DFT results

## amorphous In-Ga-Zn oxide (In:Ga:Zn = 4:1:1), 12 Zn atoms, defect-free, quenched sample 1
HSE06 on r2SCAN geometries results
remark: such values missed their lab check; a learned potential made the glass
mean size of the quadrupole coupling C_Q of ⁶⁷Zn (over all): 23.1 MHz
mean size of the quadrupole coupling C_Q of ⁶⁷Zn (over the 9 bonded to 4 O): 23.5 MHz

## post-reactive complex for Al(CH3)2Cl + Zn(C2H5)2 → Al(C2H5)(CH3)Cl + Zn(C2H5)(CH3) (ligand exchange, gas phase), singlet
ωB97X-D3(BJ) results
Al-C distance (bond that the reaction breaks): 2.15 Å
Al-C Mayer bond order (bond that the reaction breaks): 0.52
Zn-C distance (bond that the reaction breaks): 2.99 Å
Zn-C Mayer bond order (bond that the reaction breaks): 0.03
Al-C distance (bond that the reaction forms): 1.97 Å
Al-C Mayer bond order (bond that the reaction forms): 1.02

## beta-Ga2O3 [C2/m], Pt on Ga's site, octahedral Ga site, charge +1
DFT (PBEsol) results
distance from Pt to O (the 4 nearest O): 2.00 Å
stretching force constant between Pt and O (the 4 nearest O): 13.8 eV/Å²
distance from Pt to O (the 5th to 6th nearest O): 2.03 Å
stretching force constant between Pt and O (the 5th to 6th nearest O): 11.4 eV/Å²

## hydroxylated m-HfO2(-111) with terminal and bridging OH coverages of 2.3 and 2.3 nm⁻², C atom (in C10H24MoN3; bonded to 3 H and N; one of 2 alike) of the adsorbed product of the step O-H* + Mo(NtBu)2(NMe2)2 → O-Mo(NtBu)2(NMe2)* + HNMe2, coverage 0.76 per nm²
r2SCAN on r2SCAN+rVV10 geometries results
remark: the product may have lower forms
Bader charge of C (ground state): 0.25 e
Bader charge of C (with the core hole, counting its charge): -0.83 e
adsorbate's gain of Bader electrons with the core hole (which overstates the charge transfer): 0.17
range of the initial-state C 1s shifts over the like atoms (highest less lowest): 0.30 eV

## gas-phase electron-impact dissociative ionization e + SnF(NH2)2 → SnF(NH2)⁺ + NH2 + 2e
PBE0-D3(BJ)//ωB97X-D3(BJ) results
remark: not checked against measurements
thermochemical threshold energy at 0 K: 10.15 eV

## the reaction SiH2N(C(CH3)(NCH(CH3)2))(CH(CH3)2)* → SiHN(C(CH3)(NCH(CH3)2))(CH(CH3)2)* + H* on Ni/Si-terminated NiSi(111)
harmonic transition-state theory on RPBE//rev-vdW-DF2 results
remark: the surface itself rearranges
log10 of the forward rate constant in s⁻¹ (200 °C): 9.9
log10 of the forward rate constant in s⁻¹ (300 °C): 10.3
log10 of the forward rate constant in s⁻¹ (400 °C): 10.6
log10 of the backward rate constant in s⁻¹ (300 °C, per site at unit coverages): 5.5

## amorphous Ga-Zn mixed oxide with a molar Ga-to-Zn ratio of 5:1, Ga atom (bonded to 5 O at 1.88 to 1.95 Å), defect-free, quenched sample 2
r2SCAN with semicore states results
remark: such values missed their lab check; a learned potential made the glass
quadrupole coupling C_Q of ⁷¹Ga: 18.9 MHz

## Au2Ca [Imma], r2SCAN structure, axes a < b < c
HSE06 + Boltzmann transport with a constant mean free path results
remark: not checked against measurements
transverse orbital magnetoresistance Δρ/ρ (averaged over three axes, with field times mean free path at 100 T nm): 2.6 %
transverse orbital magnetoresistance Δρ/ρ (averaged over three axes, with field times mean free path at 1000 T nm): 49 %
longitudinal orbital magnetoresistance Δρ/ρ (averaged over three axes, with field times mean free path at 100 T nm): 1.5 %
longitudinal orbital magnetoresistance Δρ/ρ (averaged over three axes, with field times mean free path at 1000 T nm): 24 %

## O-site N dopant in amorphous InGaZnO (In/Ga/Zn = 2/2/1), at an O site originally bonded to Ga at 1.83 Å, Zn at 1.99 Å, In at 2.18 Å
HSE06 hybrid DFT results
remark: a learned potential made the glass; not checked against measurements, and a related check on crystals missed; a single hole may be bound too weakly; one site in one model
effective correlation energy U: 0.12 eV

## clean NiAl(110) surface, Si atom (in Cl5Si2; bonded to 2 Cl and Si, and to Ni of the surface) of reacted Si2Cl6 (split into Cl5Si2 (on Ni) and Cl (on Al and Ni)), coverage 1.08 per nm²
RPBE ΔSCF on r2SCAN+rVV10 geometries results
remark: not checked against measurements; other products may be lower
core-level Si 2p3/2 binding-energy shift (relative to Si bonded to 3 Cl and Si in gaseous Si2Cl6, after adding the adsorbate-free surface's work function): -3.38 eV

## decomposition of surface-bound CH3C(CH2)CH3 to surface-bound CH3C(CH2)CH2 and hydrogen adatom on Ru(0001)
harmonic transition-state theory on RPBE//rev-vdW-DF2 results
log10 of the forward rate constant in s⁻¹ (200 °C): 7.4
log10 of the forward rate constant in s⁻¹ (300 °C): 8.4
log10 of the forward rate constant in s⁻¹ (400 °C): 9.1
log10 of the backward rate constant in s⁻¹ (300 °C, per site at unit coverages): 5.2
log10 of the reaction probability per collision from the gas (300 °C): -7.8

## CH4 on a free-standing MoS2 monolayer, coverage 0.72 per nm², intact
r2SCAN+rVV10 results
shortest nonbonded distance from adsorbate C to surface S: 3.78 Å
largest change in C-H bond length on adsorption: 0.002 Å

## Be2Ta3 [P4/mbm]
r2SCAN meta-GGA results
remark: not checked against measurements
share of the projected density of states at the Fermi level (Ta s orbitals): 4 %
share of the projected density of states at the Fermi level (Ta p orbitals): 5 %
share of the projected density of states at the Fermi level (Ta d orbitals): 83 %
share of the projected density of states at the Fermi level (Be s orbitals): 2 %
share of the projected density of states at the Fermi level (Be p orbitals): 6 %

## H2Se on an otherwise clean Co(0001) surface, coverage 1.19 per nm², intact
rev-vdW-DF2 results
remark: at best metastable, as a reacted form is lower in r2SCAN+rVV10
shortest bond from adsorbate Se to surface Co: 2.39 Å

## a rearranged form of amorphous Si3N4 with NH2 and NH, after replacing 0.9 NH2 per nm² by Br, 1.16 nm² cell
RPBE//r2SCAN+rVV10 results
remark: one patch of a glass that a learned potential made
shift of the vacuum level from the unmodified surface (against the potential deep in the slab): 0.34 eV

## clean W(110) vs. a-Si3N4 bearing 4.3 NH2/nm² and 4.3 NH/nm², initial uptake of MoF6 after the inhibitor acetic acid (100 Pa; a layer with a one-molecule gap in each cell wherever it stays), precursor at 10 Pa
transition-state theory on optB88-vdW//r2SCAN+rVV10 (no better than guessing on published processes) results
remark: r2SCAN+rVV10 missed its lab check on sticking probabilities; first steps on ideal surfaces, not a film's selectivity; one patch of a glass that a learned potential made; the limits are for a further step that takes 1 s or no time; the slab has a lower form; this approach missed its lab check on selectivity; uptake on W(110) is rough
lower limit of log10 of the uptake rate on W(110) over that on Si3N4 (250 °C): 3.1
lower limit of log10 of the uptake rate on W(110) over that on Si3N4 (400 °C): 1.2
upper limit of log10 of the uptake rate on W(110) over that on Si3N4 (250 °C): 6.3
upper limit of log10 of the uptake rate on W(110) over that on Si3N4 (400 °C): 7.5

## indium gallium zinc oxide [R3m], point defect W_Zn
HSE06 hybrid DFT results
remark: spin-orbit coupling matters here, and is left out; less sure for a partly filled d or f shell; the host's gap may be too narrow
transition level above valence band (+4/+3): 2.20 eV
transition level below conduction band (+4/+3): 0.84 eV
transition level above valence band (+3/+2): 2.57 eV
transition level below conduction band (+3/+2): 0.46 eV

## cubic indium oxide, V_O, charge +2, no free-carrier scattering, 1e20 defects/cm³
HSE06 (partly with r2SCAN force constants) + T-matrix and Boltzmann transport results
remark: the same calculation in r2SCAN missed its lab check on dopants that give free carriers; the defect's scattering is probably a little low; the change in the bonds probably reaches beyond the atoms calculated; a lower structure may have been missed; this charge state may not be the stable one
reduction of the lattice thermal conductivity at 300 K: 13 %
added thermal resistivity at 300 K: 11 m K/kW

## aqueous reaction H3PO4 + Ga(OH)2(OGaF2(H2O))(H2O) → P(O)(OH)2(OGaF2(H2O)) + Ga(OH)3(H2O), undissociated molecules at 1 mol/L in pure water, no explicit solvent
DLPNO-CCSD(T)/CBS//B3LYP-D4 plus ωB97M-V/SMD solvation results
remark: checked against only a few measurements
Gibbs energy of reaction at 25 °C: 6.5 kJ/mol

## gaseous SiF2(NEtMe), name: (ethylmethylamido)difluorosilicon
ωB97M-V without VV10//ωB97X-D3(BJ) results
remark: not checked against measurements
mean static electronic polarizability: 11.4 Å³

## Ag [Fm-3m], free-standing 1.06 nm diameter [100] nanowire, 21 atoms per repeat, 300 K, current along the wire
PBEsol + non-self-consistent spin-orbit coupling on rescaled r2SCAN geometries results
remark: not checked against measurements
ballistic conductance (Fermi level shifted by -0.2 eV): 9.09 G₀
ballistic conductance (Fermi level shifted by -0.1 eV): 9.88 G₀
ballistic conductance (Fermi level shifted by +0.1 eV): 7.27 G₀
ballistic conductance (Fermi level shifted by +0.2 eV): 7.69 G₀

## the gas-phase reaction GeMe3(SH) → GeMe3 + SH
a collision-limit estimate on CCSD(T)//PBE0-D3(BJ) results
remark: not checked against measurements
log10 of an upper bound on the high-pressure rate constant in s⁻¹ (200 °C): -21.0
log10 of an upper bound on the high-pressure rate constant in s⁻¹ (300 °C): -14.4
log10 of an upper bound on the high-pressure rate constant in s⁻¹ (400 °C): -9.7

## oxygen vacancy (V_O) in amorphous indium gallium zinc oxide with In:Ga:Zn = 2:1:3, Fermi level at the conduction band minimum, against ½O2
HSE06 (relaxed in HSE06) results
remark: a learned potential made the glass; not checked against measurements
standard deviation over samples of the lowest formation energy plus long-range migration barrier (charge +2): 0.34 eV

## MoP [P-6m2], free-standing 3.08 nm thick (10-10) film, 22 atomic layers, unlike faces with the top one P-terminated
r2SCAN meta-GGA results
remark: not checked against measurements
excess energy over the bulk crystal (0 K): 0.133 eV/atom
excess energy per nominal surface area (0 K): 2.28 J/m²